{"formula": "Ti5C3P2", "sg": "R-3m, No. 166", "case": "V_Ti^0 (site 2 of 3), 40-atom cell, from the pure elements", "xc": "r2SCAN meta-GGA", "defect formation energy [eV]": 5.70}
{"formula": "L12 TaIr3", "sg": "Pm-3m, No. 221", "xc": "DFT (PBEsol)", "formation energy from the elements [eV atom⁻¹]": -0.69}
{"formula": "Cs2SeCl6 (cesium hexachloroselenate)", "sg": "Fm-3m, No. 225", "case": "(110) surface, 7.3 Å film", "xc": "HSE12s", "calculated lowest direct band-gap energy E_dir [eV]": 3.883}
{"formula": "1T-silicon ditelluride", "sg": "P-3m1, No. 164", "xc": "rVV10", "remark": "doubtful", "density of electronic states g(E) within roughly 0.4 eV on either side of the Fermi level [states/eV per atom]": 0.511}
{"formula": "TaS2H", "sg": "R3m, No. 160", "case": "2D sheet, 1 layer", "xc": "r²SCAN+D3(BJ)", "formation energy from the elements [eV atom⁻¹]": -0.99}
{"formula": "CaAl2B2O7", "sg": "R-3c, No. 167", "xc": "DD-PBE0", "calculated band gap [eV]": 8.76}
{"formula": "LaFeSnN", "sg": "P4/nmm", "xc": "DFT (PBEsol)", "density of electronic states g(E) within roughly 0.4 eV on either side of the Fermi level [states/eV per atom]": 0.453, "electron spin polarization in an energy window around EF [%]": -20.96, "maximum local spin moment [Bohr magnetons]": 2.191}
{"formula": "IrAg2Zn5", "sg": "C2/m, No. 12", "case": "V_Ir^0, 32-atom cell, from the pure elements", "xc": "r²SCAN+SOC", "remark": "doubtful: it includes the strain energy of another functional's geometry", "defect formation energy [eV]": 1.09}
{"formula": "HfPtGe", "sg": "Pnma", "case": "neutral Pt interstitial, 24-atom cell, from the pure elements", "xc": "PET-MAD-S 1.6 (machine-learned potential)", "defect formation energy [eV]": 3.24}
{"formula": "MoSSe", "case": "P_S in a sheet, 1 in 12", "xc": "HISS", "calculated largest eigenvalue gap in the neighborhood of the Fermi level [eV]": 0.955, "calculated energy separation between the highest filled and lowest empty states [eV]": 0.952, "cell spin magnetic moment [Bohr magnetons]": 1, "maximum local spin moment [Bohr magnetons]": 0.293}
{"formula": "P2Se3 (diphosphorus triselenide)", "sg": "C2/m, No. 12", "xc": "r²SCAN+D3(BJ)", "formation energy from the elements [eV atom⁻¹]": 0.03}
{"formula": "Ta3Mo2Rh(101)", "sg": "P4/mmm, No. 123", "case": "9.1 Å film", "xc": "MGGAC", "workfunction [eV]": 3.64}
{"formula": "RuInO4", "sg": "P2/c", "case": "(001) surface, 7.8 Å film", "xc": "MACE-MPA-0 (machine-learned potential)", "remark": "not the ground state", "E_surf [J/m^2]": 0.88}
{"formula": "ScAu8Ga2(001)", "sg": "C2/m, No. 12", "case": "6.5 Å film", "xc": "HISS", "remark": "doubtful: it includes the strain energy of another functional's geometry", "E_surf [J/m^2]": 0.86}
{"formula": "UAsS", "sg": "P4/nmm", "case": "neutral S vacancy, 24-atom cell", "xc": "HSE06 hybrid DFT", "density of electronic states g(E) within roughly 0.4 eV on either side of the Fermi level [states/eV per atom]": 0.375, "electron spin polarization in an energy window around EF [%]": 40.64, "cell spin magnetic moment [Bohr magnetons]": 21.89, "maximum local spin moment [Bohr magnetons]": 2.403}
{"formula": "Mg4Se2I3Br", "sg": "Cm, No. 8", "xc": "r²SCAN+D3(BJ)", "formation energy from the elements [eV atom⁻¹]": -1.52}
{"formula": "CaPdGa2Ge(100)", "sg": "I4mm, No. 107", "case": "6.2 Å film", "xc": "PBEsol+SOC", "density of electronic states g(E) within roughly 0.2 eV on either side of the Fermi level [states/eV per atom]": 0.526}
{"formula": "Mg2RuGa", "sg": "P63/mmc, No. 194", "xc": "DFT (PBEsol)", "mean atomic volume [Å³/atom]": 17.3}
{"formula": "TiSiNbGe3", "sg": "C2", "xc": "DFT (PBEsol)", "bulk elastic modulus [GPa]": 147}
{"formula": "La3SbO3", "sg": "C2/m, No. 12", "xc": "MACE-MPA-0+D3(BJ) (machine-learned potential)", "formation energy from the elements [eV atom⁻¹]": -3.01}
{"formula": "stannite copper cadmium germanium selenide", "case": "Ru_Cd, 1 in 4", "xc": "HSE06 hybrid DFT", "remark": "doubtful: a missing or small moment may come from starting with too little spin, or none", "calculated energy separation between the highest filled and lowest empty states [eV]": 0.000}
{"formula": "Ru2NiAgAl6", "sg": "C2", "case": "Zn substituting for Al (site 4 of 6), 1 in 18", "xc": "BEEF-vdW", "density of electronic states g(E) within roughly 0.4 eV on either side of the Fermi level [states/eV per atom]": 0.242}
{"formula": "ordered Mo0.5W0.5O3", "sg": "P4mm, No. 99", "xc": "DFT-LDA", "mean atomic volume [Å³/atom]": 13.6}
{"formula": "Hf6Ta4Ga5Ge", "sg": "Amm2, No. 38", "case": "far pair", "xc": "DFT (PBEsol)", "density of electronic states g(E) within roughly 0.4 eV on either side of the Fermi level [states/eV per atom]": 0.455, "pairwise interaction energy ΔE_int (positive = repulsive) [eV]": 0.009}
{"formula": "MnAsSe4", "case": "V_Mn^0 in a sheet, 36-atom cell", "xc": "DFT (PBEsol)", "workfunction [eV]": 5.46}
{"formula": "LaPd4Sn2", "sg": "P42/mnm", "case": "(100) surface, 8.0 Å film", "xc": "MS0", "density of electronic states g(E) within roughly 0.2 eV on either side of the Fermi level [states/eV per atom]": 0.486}
{"formula": "Zr5C4N", "sg": "C2/m, No. 12", "case": "V_C^0 (site 1 of 2), 30-atom cell, from the pure elements", "xc": "DFT (PBEsol)", "remark": "doubtful: it relaxed to a cell whose proportions differ from the given one's by over 8%", "defect formation energy [eV]": 1.33}
{"formula": "BaGaSbF", "sg": "P4/nmm", "xc": "DFT (PBEsol)", "calculated band gap [eV]": 0.00}
{"formula": "Nb4Ni(010)", "sg": "Fmmm, No. 69", "case": "6.4 Å film", "xc": "r2SCAN meta-GGA", "calculated band gap [eV]": 0.00}
{"formula": "K4HgP2", "sg": "R-3m", "case": "(11-20) surface, 8.4 Å film", "xc": "DFT (PBEsol)", "E_surf [J/m^2]": 0.32}
{"formula": "In5Ga3Te2Se6", "sg": "P3m1, No. 156", "case": "Ga_In^0 (site 5 of 5), 48-atom cell, from the pure elements", "xc": "r²SCAN+D3(BJ)-ATM", "remark": "doubtful: it includes the strain energy of another functional's geometry", "defect formation energy [eV]": 0.05}
{"formula": "HfNi2Si2", "sg": "P4/nmm, No. 129", "case": "Ti_Hf, 1 in 8", "xc": "HSE06 hybrid DFT", "density of electronic states g(E) within roughly 0.4 eV on either side of the Fermi level [states/eV per atom]": 0.342}